BaPa2TiN5 (Immm)
functional: DFT (r2SCAN)
modulus of elasticity in shear: 99 GPa
Young's modulus of elasticity: 253 GPa

Cu3Au-type La₃In
functional: DFT (r2SCAN)
modulus of elasticity in shear: 23 GPa
Young's modulus of elasticity: 58 GPa

Rh3Tl4In2 (I4/mcm)
functional: DFT (r2SCAN)
modulus of elasticity in shear: 33 GPa
Young's modulus of elasticity: 87 GPa

LiBF₄ (No. 20)
functional: DFT (r2SCAN)
modulus of elasticity in shear: 4.6 GPa
Young's modulus of elasticity: 10 GPa

L10 CuAu
functional: DFT (r2SCAN)
modulus of elasticity in shear: 28 GPa
Young's modulus of elasticity: 80 GPa
expt.: CuAu (fcc, Fm-3m): Young's modulus 102.97 GPa (polycrystal)

LuAg4 (I4/m)
functional: DFT-PBE
modulus of elasticity in shear: 30.8 GPa
Young's modulus of elasticity: 83 GPa

Heusler Ru₂TaGa (No. 225)
functional: DFT-PBE
modulus of elasticity in shear: 120 GPa
Young's modulus of elasticity: 310 GPa

MoB-type WB
functional: DFT-PBE
modulus of elasticity in shear: 202.2 GPa
Young's modulus of elasticity: 507 GPa
expt.: WB (β, orthorhombic Bf CrB-type, Cmcm): Young's modulus 608 GPa

Cu₃ScS₃ (No. 148)
functional: DFT (r2SCAN)
modulus of elasticity in shear: 43 GPa
Young's modulus of elasticity: 111 GPa

CsBiHgTe₃ (No. 63)
functional: r2SCAN+rVV10
modulus of elasticity in shear: 14 GPa
Young's modulus of elasticity: 35 GPa

LuBi₂O₄I (No. 123)
functional: r2SCAN+rVV10
modulus of elasticity in shear: 46 GPa
Young's modulus of elasticity: 116 GPa

CaAl₂SiO₆ (No. 5)
functional: DFT (r2SCAN)
modulus of elasticity in shear: 88 GPa
Young's modulus of elasticity: 222 GPa

Cs₃W₅S₁₀F₃ (No. 2)
functional: r2SCAN+rVV10
modulus of elasticity in shear: 18.8 GPa
Young's modulus of elasticity: 48.3 GPa

Y₂ScIn₃ (No. 164)
functional: DFT-PBE
modulus of elasticity in shear: 19 GPa
Young's modulus of elasticity: 52 GPa

Gd2NH3 (P-3m1)
functional: DFT (r2SCAN)
modulus of elasticity in shear: 76.1 GPa
Young's modulus of elasticity: 190 GPa

TiRuP (No. 189)
functional: DFT (r2SCAN)
modulus of elasticity in shear: 109 GPa
Young's modulus of elasticity: 284 GPa

Rb₃Mn₂F₇ (No. 139)
functional: r2SCAN+U
modulus of elasticity in shear: 23 GPa
Young's modulus of elasticity: 61 GPa

Ta₅Ni₄Os₃ (No. 123)
functional: DFT (r2SCAN)
modulus of elasticity in shear: 78 GPa
Young's modulus of elasticity: 213 GPa

Hf2HgS (R-3m)
functional: DFT (r2SCAN)
modulus of elasticity in shear: 60 GPa
Young's modulus of elasticity: 156 GPa

Ca₂ScTaO₆ (No. 14)
functional: DFT (r2SCAN)
modulus of elasticity in shear: 98.1 GPa
Young's modulus of elasticity: 247 GPa

MgAu₃ (No. 139)
functional: DFT (r2SCAN)
modulus of elasticity in shear: 35 GPa
Young's modulus of elasticity: 97 GPa

Dy₃Re₂B₁₀ (No. 10)
functional: DFT-PBE
modulus of elasticity in shear: 179 GPa
Young's modulus of elasticity: 420 GPa

RbAlGe₂O₆ (No. 1)
functional: r2SCAN+rVV10
modulus of elasticity in shear: 16 GPa
Young's modulus of elasticity: 41 GPa

MoRe2Se4 (P-1)
functional: DFT (r2SCAN)
modulus of elasticity in shear: 34 GPa
Young's modulus of elasticity: 84 GPa